With DFT (r2SCAN), we obtain for the oxygen self-interstitial adjacent to a silicon-for-yttrium substitution in cubic Y2O3 (charge -1, C1 symmetry, local vibrational mode: the 5th highest of 5 found about its light atoms) (remark: its lab check passed, but had no case like this; may lie within the host's longitudinal optical band) a harmonic vibrational frequency of 636 1/cm and a harmonic vibrational frequency with ¹⁸O substituted for ¹⁶O at the defect O atom of 631 1/cm.
Calculations on a gain peak (mostly the C-H stretch of CH3 bonded to N; the 3rd highest in wavenumber of 3 such) in the infrared difference spectrum (after less before, reacting groups only, field normal to the surface, 20 cm-1 line width) of the step SiMe3* → SiMe2* + Me* (earlier: SiMe3(NMe2) dissociates at its bond to NMe2) on bare Ru(0001) (1.0 nm² cell) with r²SCAN+rVV10 (remark: such values missed their lab check in r2SCAN+rVV10; the product may have lower forms) yield a harmonic frequency of 2789 1/cm.
Calculations on the band of the umbrella of CH3 bonded to Si (2 modes per cell) at the reacting site after the step O-H* + SiMe3(OEt) → O-SiMe2(OEt)* + CH4 on a-SiO2 with 4.1 surface OH sites per nm² (1.5 nm² supercell) with DFT (PBEsol) (remark: such values missed their lab check in r2SCAN+rVV10; one small patch, and a learned potential made the glass; the product may have lower forms) yield a mean harmonic wavenumber weighted by IR intensity of 1226 1/cm.
Calculations on the band of the C-H stretch of CH2 bonded to C and two Mo (the higher in wavenumber of 2 such; one mode per cell) at the reacting site after the step Et* → CH2=CH2* + H* (earlier: Et is adsorbed alone) on bare (110)-oriented Mo (1.1 nm² supercell) with rev-vdW-DF2 (remark: such values missed their lab check in r2SCAN+rVV10; the product may have lower forms) yield a harmonic frequency of 3001 1/cm.
With DFT (PBEsol), we obtain for the band of the O-H stretch of weakly hydrogen-bonded OH bonded to Ga (one mode per cell) at the reacting site after the step O-ZrCl3* + H2O → O-ZrCl2(OH)* + HCl (earlier: ZrCl4 binds at O-H and loses Cl as HCl) on a-InGaZnO4 with 6.9 surface OH sites per nm² (1.2 nm² supercell) (remark: such values missed their lab check in r2SCAN+rVV10; one small patch, and a learned potential made the glass; other bonds also changed, which the equation doesn't show; the product may have lower forms) a harmonic frequency of 3441 1/cm.
Calculations on a sulfur-for-nitrogen substitution adjacent to a phosphorus-for-nitrogen substitution in GaN (charge +1, C1 symmetry, local vibrational mode: the 2nd highest of 3, in a phonon gap) with DFT (r2SCAN) (remark: its lab check passed, but had no case like this) yield a harmonic vibrational frequency of 483 1/cm.
With RPBE at r²SCAN's lattice, we obtain for a phosphorus-for-silicon substitution adjacent to a boron-for-silicon substitution in β-Si3N4 (charge +1, C1 symmetry, local vibrational mode: the highest of 2 found about its light atoms, in a phonon gap) (remark: its lab check passed, but had no case like this; the defect has a further local mode, which wasn't calculated) a vibrational wavenumber in the harmonic approximation using a cell with 84 sites and a single k point of 813 1/cm.
Calculations on the band of the skeletal bend at Hf bonded to Ge and three N (mixed with the skeletal bend at N bonded to two C and Hf; torsion of CH3 bonded to N; one mode per cell) at the reacting site after the step Ge-H* + Hf(NMe2)4 → Ge-Hf(NMe2)3* + HNMe2 on hydrogen-terminated germanium (111) with one hydrogen atom on every surface atom (1.2 nm² supercell) with r²SCAN+rVV10 (remark: the product may have lower forms) yield a harmonic frequency of 320 1/cm and a harmonic wavenumber after deuteration (H → D) of 294 1/cm.